First-principles data

At the HISS level, SnSc2 [P63/mmc] (using the Ti2Sn cell parameters) shows a calculated band gap of 0.00 eV.

According to DFT (PBEsol), ordered MgSe0.5Te0.5 [R-3m] has a hole mass (harmonic mean over directions) of 0.298 m_e, a shear modulus (Hill average) of 37.25 GPa, a Young's modulus (Hill average) of 91.56 GPa, an elastic constant C11 of 105.1 GPa and an elastic constant C12 of 31.23 GPa.